{"formula": "CsK₂TlCl₄", "sg": "No. 10", "case": "+1% biaxial strain in the (010) plane", "xc": "DFT-LDA", "cell volume per atom [Å³/atom]": 31}